First-principles data

Cu2 In1 Mg1, slab cut parallel to the (110) plane, approximately 11 Å thick, with Au on the outermost Cu sites by r2SCAN => electronic density of states near the Fermi level (within about 0.2 eV) 0.292 states/eV per atom